Computed values

HfSn₂SiO₈ (space group Cmm2), uniaxial strain ∥ [010]: -0.75% | PBEsol | calculated band-gap energy: 1.99 eV
Zn3Sb2 (space group Pn-3m) | TPSS | calculated band-gap energy: 0.00 eV
Co₆ZrSiGe₅ (space group P6̄m2), uniaxial strain ∥ [11̄00]: +1.5% | PBE | calculated band-gap energy: 0.00 eV
ordered Zr₀.₅Hf₀.₅O₂ (space group P4̄m2), +2% equibiaxial strain in (001), other strain components zero | HSE06@PBE | calculated band-gap energy: 5.93 eV